DFT results

formula & space group & system & theory & remark & magnetization M [μB/atom] \\
\hline
cubic CoFeMoPb & F$\bar{4}$3m & at the lattice parameters of CrFeCoPb & r2SCAN+rVV10 & - & 0.75 \\
rhombohedral AgNi & R$\bar{3}$m & - & hybrid DFT (HSE06) & doubtful & 0.42 \\
tetragonal CaMo$_{2}$O$_{4}$ & I4$_{1}$/amd & - & DFT (r2SCAN) & - & 0.00 \\
1T-VSe2 & P-3m1 & +1.6% biaxial strain in the (0001) plane, other dimensions held & rVV10 & - & 0.31 \\
MnFeGa2 & Fm-3m & on the lattice of MnFeAl2 & DFT (r2SCAN) & - & 1.34 \\
tetragonal CoFe$_{2}$Mn$_{2}$Ni & P4mm & - & DFT (PBEsol) & doubtful & 0.32 \\
cubic AlCuNbNi & F$\bar{4}$3m & at the lattice parameters of ZrNiCuAl & mBEEF & - & 0.00 \\
TiPt2Se4Te2 & P-3m1 & -1% uniaxial strain along [11-20] & rVV10 & - & 0.03 \\